compound	space group	functional	result
tetragonal La2PtNiB2N2	P-4m2, tetragonal	SCAN	computed band gap Eg 0.00 eV
monoclinic SnPb2GeSe8	P2/m, monoclinic	rVV10	volume 29.5 Å^3/atom
tetragonal Al4SnSb	P4/mmm, tetragonal	GGA-PBEsol	electron-phonon resistivity at 300 K 18.7 micro-ohm cm
tetragonal ordered NaBr0.2I0.8	I4/mmm, tetragonal	GGA-PBEsol	compression modulus 18 GPa